DFT results

compound  space group  case  expt.  method  remark  surface formation energy [J/m²]
(010)-oriented GaAl2P3 surface  Cmc21  film thickness 10.0 Å  -  HISS+SOC  doubtful: it includes the strain energy of another functional's geometry  0.94
(010)-oriented Mg2Cd3STe4 surface  Cm  film thickness 6.7 Å  -  HSE06  -  0.32
(001)-oriented La3GeS2 surface  Immm  film thickness 12.5 Å  -  rMS-RPBEl  doubtful: it includes the strain energy of another functional's geometry  0.70
(010)-oriented ScTeSe surface  Cmcm  film thickness 14.5 Å  -  MACE-MPA-0 (machine-learned potential)  -  0.41
(100)-oriented NbNi2Si2 surface  I4/mmm  film thickness 7.2 Å  -  r2SCAN  -  2.50
(110)-oriented Sc5MnCu4 surface  P4/mmm  film thickness 4.5 Å  -  SevenNet-0 (machine-learned potential)  -  1.07
(10-11)-oriented Pd6AuIn8 surface  R-3  film thickness 12.5 Å  -  BEEF-vdW  doubtful: it includes the strain energy of another functional's geometry  0.88
Sc2BiO  P4/nmm  (100) surface, 10.5 Å film  -  HSE06  doubtful: it includes the strain energy of another functional's geometry  0.92
(10-10)-oriented Ti6In2N surface  P-3m1  film thickness 20.4 Å  -  HSE06  doubtful: it includes the strain energy of another functional's geometry  1.73
(100)-oriented TiNb2As surface  I-4  film thickness 10.2 Å  -  HSE06  doubtful: it includes the strain energy of another functional's geometry  2.27
(001)-oriented LiCaAs surface  P4/nmm  film thickness 13.7 Å  -  LDA  doubtful: it includes the strain energy of another functional's geometry  0.68
TlF  Pmmn  (010) surface, 13.3 Å film  -  r2SCAN  -  0.20
(10-10)-oriented La3NiSn surface  P63/mmc  film thickness 12.8 Å  -  MACE-MPA-0 (machine-learned potential)  -  0.46
(100)-oriented RbCuO2 surface  Cmcm  film thickness 12.1 Å  -  LDA  doubtful: it includes the strain energy of another functional's geometry  0.32
(100)-oriented Pt4Ag surface  I4/m  film thickness 9.4 Å  -  HSE06  doubtful: it includes the strain energy of another functional's geometry  1.92
ScCoNiGe2  I-4m2  (100) surface, 5.7 Å film  -  HSE06  doubtful: it includes the strain energy of another functional's geometry  1.95
(100)-oriented CsPbCl2Br surface  P4/mbm  film thickness 7.7 Å  -  MACE-MPA-0 (machine-learned potential)  -  0.11
PtAu5Cu6  Immm  (001) surface, 17.7 Å film  -  HSE03  doubtful: it includes the strain energy of another functional's geometry  1.20
(11-20)-oriented SrAuAg surface  P-6m2  film thickness 9.4 Å  -  r2SCAN  -  0.81
(10-11)-oriented hcp Al surface  P63/mmc  film thickness 19.6 Å  Al (Fm-3m): mean surface energy = 0.98 J/m²  BLYP  doubtful: it includes the strain energy of another functional's geometry  0.34
(10-10)-oriented La4AgZn2Al surface  R-3m  film thickness 7.6 Å  -  PBEsol  -  1.06
(110)-oriented In2Ti2O7 surface  C2/m  film thickness 10.4 Å  -  MS-B86bl  doubtful: it includes the strain energy of another functional's geometry  0.78
(010)-oriented TiCoAs surface  Pnma  film thickness 5.5 Å  -  LDA  doubtful: it includes the strain energy of another functional's geometry  2.63
(010)-oriented Sr2HfTe4 surface  Pbam  film thickness 13.1 Å  -  PBEsol  -  0.50
(001)-oriented perovskite CaPbO3 surface  -  film thickness 5.7 Å  -  HISS  doubtful: it includes the strain energy of another functional's geometry  1.02
(010)-oriented VNi2Ge surface  P21/m  film thickness 3.8 Å  -  HSE06  doubtful: it includes the strain energy of another functional's geometry  1.74
(11-20)-oriented Ca2MgO3 surface  P-3m1  film thickness 9.7 Å  -  rev-vdW-DF2  doubtful: it includes the strain energy of another functional's geometry  1.66
(110)-oriented TiNb3 surface  Fm-3m  film thickness 9.2 Å  -  MACE-MPA-0 (machine-learned potential)  -  1.88
(11-20)-oriented In3AlAs4 surface  P3m1  film thickness 6.3 Å  -  PBEsol  -  0.55
(010)-oriented ZrRhGe surface  Pnma  film thickness 8.0 Å  -  OFR2  doubtful: it includes the strain energy of another functional's geometry  2.18
(010)-oriented PbSnSTe surface  P21/m  film thickness 4.3 Å  -  PET-MAD-S 1.6 (machine-learned potential)  -  0.18
(010)-oriented Ge3SSeTe surface  Cm  film thickness 7.9 Å  -  PBEsol  -  0.32